r2SCAN predicts that monoclinic Sc2(CN2)3 (C2/m) has a bulk modulus of 126 GPa.
r2SCAN gives monoclinic LaAg2BiS4 (P2/m) a theoretical smallest direct gap of 1.26 eV and a theoretical band gap in the presence of spin-orbit coupling of 0.74 eV.